r2SCAN+SOC run on K2NaZnF6 (space group Fm-3m) finished: volume = 14.1 Å³ per atom
HSE03 run on silver copper sulfide (space group P63/mmc) finished: density of states within about 0.2 eV of the Fermi level = 0.025 states/eV per atom
HSE06 run on SnSiGe2 (space group Pmm2), -2.4% uniaxial strain along [100] finished: energy relative to the unstrained cell = 5.781 meV/atom, uniaxial stress, positive in tension = -3.207 GPa
M06-2X run on MgZnO2 (space group P3m1), +3% strain applied along the [0001] axis finished: computed band gap = 6.72 eV; vs observed: Mg0.5Zn0.5O (alloy): band gap = 4.5 eV (film, metastable solid solution)
r2SCAN+D3(BJ) run on In3GaSe3S (space group Cm), +1.5% uniaxial strain along [001] finished: energy relative to the unstrained cell = 1.308 meV/atom, uniaxial stress, positive in tension = 1.018 GPa
optB88-vdW run on LiZn2AlSe4 (space group I-4) finished: lowest optical phonon at the zone centre (negative if imaginary) = 63.49 cm⁻¹
r2SCAN run on LaPdAs2 (space group R-3m) (remark: doubtful: it relaxed to a cell whose proportions differ from the given one's by over 8%) finished: lowest optical phonon at the zone centre (negative if imaginary) = 100.3 cm⁻¹
PBEsol run on zinc metatitanate (space group P-1), +2% (001) biaxial strain, out-of-plane dimension fixed finished: static dielectric constant = 36.9; vs observed: unstrained ZnTiO3 (R-3): static permittivity = 21 (ceramic, microwave frequency)